Computed values

GaN, Fe_i, charge +1, spin 3/2, about C3v symmetry, nucleus: Ga with 4 N at 1.94 to 1.95 Å, 3.83 Å from the atom with the most spin, mean of 3 alike; DFT-HSE06 (remark: the isotropic part lacks core polarization); ⁶⁹Ga isotropic hyperfine coupling -0.43 MHz; dipolar hyperfine coupling T(⁶⁹Ga) (A∥ = A_iso + 2T) 0.33 MHz